First-principles data

At the r2SCAN+rVV10//rev-vdW-DF2 level, cyclo-[C(CHCH)CHCHCHCH] on Al-terminated Ni$_{2}$Al$_{3}$(10-11) (remark: the same calculation in rev-vdW-DF2 missed its lab check) shows a ΔE$_{f}$ [CH$_{4}$(g)/H$_{2}$(g) reference] of 7.41 eV.
According to optB88-vdW//rev-vdW-DF2, SiHI$_{2}$ adsorbate on Ni/Si-terminated NiSi(111) with a preadsorbed dmap density of 1.9 nm⁻² (1.54 nm² cell, dmap: 1-dimethylamino-2-propoxide) (remark: the same calculation in rev-vdW-DF2 missed its lab check on clean surfaces; the layer has a lower arrangement that the search missed) has a formation energy relative to HI(g), SiH$_{4}$(g) and H$_{2}$(g) of -2.91 eV.
According to HISS, interstitial oxygen close to the interface of amorphous Al$_{2}$O$_{3}$ with the (001) face of In$_{2}$O$_{3}$ in the bixbyite structure (7.5 Å into the bixbyite In2O3 from interface 1, bonded to 1 In + 2 O at charge +2, bonded to 4 In at charge -2, Fermi level at the VBM of bixbyite In2O3, against O2 molecules) (remark: one site in one model; not converged with the cell's size; not checked against measurements) has a formation energy of the defect with charge q = +2 of -1.36 eV.
At the r²SCAN level, interstitial O near the interface of amorphous HfO2 on amorphous In3GaZn2O8 (0.5 Å into the amorphous In3GaZn2O8 from interface 2, bonded to 1 Hf + 1 O + 2 Zn at charge 0, bonded to 2 Hf + 1 Zn at charge -2, Fermi level at the VBM of amorphous In3GaZn2O8, against O2 molecules) (remark: one site in one model; includes a wider rearrangement of the stack; the defect moves or rebonds away from this site; not checked against measurements) shows a formation energy of the defect with charge q = -1 of 2.53 eV and a formation energy of the defect with charge q = -2 of 2.11 eV.